HSE06 with spin–orbit coupling run on Al0.4375Ga0.5625As0.9375Sb0.0625/Al0.4375Ga0.5625As on Al0.3125Ga0.6875As(001) finished: ΔEc (Al0.4375Ga0.5625As relative to Al0.4375Ga0.5625As0.9375Sb0.0625) = 0.0156 eV, ΔEv (Al0.4375Ga0.5625As0.9375Sb0.0625 relative to Al0.4375Ga0.5625As) = 0.134 eV, calculated Eg(Al0.4375Ga0.5625As0.9375Sb0.0625) = 1.76 eV, calculated Eg(Al0.4375Ga0.5625As) = 1.91 eV
r2SCAN+rVV10 run on orthorhombic LaInO3 (001)/cubic BaZrO3 (110) interface finished: work of separation = 2.90 J m⁻², d_min (film–substrate) = 2.10 angstrom, interfacial dipole = -0.0742 eV
r2SCAN+rVV10 with HSE06 band edges run on cubic antiperovskite Ca3PN (110) on trigonal SiO2 (01-11) finished: ΔEv (Ca3PN relative to SiO2) = 4.39 eV, ΔEc (Ca3PN relative to SiO2) = -1.86 eV
r2SCAN+rVV10 with HSE06 band edges run on tetragonal ThOTe (001) on tetragonal CuInSe2 (101) finished: ΔEv (ThOTe relative to CuInSe2) = 0.316 eV, ΔEc (ThOTe relative to CuInSe2) = 0.116 eV
r2SCAN+rVV10 run on tetragonal WSi2 (110)/hexagonal Ti (0001) interface finished: work of separation = 4.89 J m⁻², d_min (film–substrate) = 2.44 angstrom, contact potential = -0.385 eV
r2SCAN+rVV10 with HSE06 band edges run on fcc Ag (100) contact on rocksaline MgMoN2 (10-12), coincidence cell 2 (remark: this method failed a lab check: a barrier's change between two metals on one substrate) finished: barrier height ΦBn = 1.18 eV, barrier height ΦBp = 0.0983 eV
r2SCAN+rVV10 run on Mo (110)/TiC (001) finished: work of separation = 3.89 J m⁻², Wad (capped at 2γ_metal) = 3.89 J m⁻², θc = 81.2 degrees, equilibrium interfacial distance d0 = 1.54 angstrom
r2SCAN+rVV10 run on monoclinic MoO2 (010)/cubic LaRh2 (111) interface finished: work of separation = 2.49 J m⁻², d_min (film–substrate) = 2.12 angstrom, contact potential = 3.16 eV
r2SCAN+rVV10 with HSE06 band edges run on antifluorite Mg2Si (110) on orthorhombic CaCl2 (110) finished: ΔEv (Mg2Si relative to CaCl2) = 4.47 eV, ΔEc (Mg2Si relative to CaCl2) = -2.04 eV
r2SCAN+rVV10 with HSE06 band edges run on PbFCl-type CaHBr (001) on rock-salt MgO (100) finished: ΔEv (CaHBr relative to MgO) = -1.22 eV, ΔEc (CaHBr relative to MgO) = -2.76 eV
r2SCAN+rVV10 with HSE06 band edges run on 2D heterostructure Mg(OH)2/GaSe (remark: this method failed a lab check: barrier for holes) finished: ΔEv (GaSe relative to Mg(OH)2) = -0.659 eV
r2SCAN+rVV10 run on two-layer MgB2Se6 (remark: this method failed a lab check: work of separation) finished: work of separation = 0.261 J m⁻²